Calculated properties

* bare a-Al2O3, surface Al atom (bonded to 3 O, and to O of the adsorbate; 0.6 Å below the adsorbate-free surface's top heavy atom) beside reacted MeOH (split into CH3O (on Al) and H (on O)), coverage 0.90 per nm²: HSE06 ΔSCF on r2SCAN+rVV10 geometries (remark: one small patch, and a learned potential made the glass; other products may be lower) Al 2p3/2 CLS relative to the substrate component 0.00 eV